Computed values

compound; symmetry; theory; elastic Debye temperature [K]
K4AuBr2Cl; P2/m, no. 10; DFT (PBEsol); 156.1